Calculations on Cu2InAlSe4 [I-4] (+1.5% uniaxial strain along [100]) with DFT (PBEsol) (remark: doubtful: the gap is so narrow that the bands may be inverted) yield an orientationally averaged effective hole mass (harmonic average) of 0.127 m_e.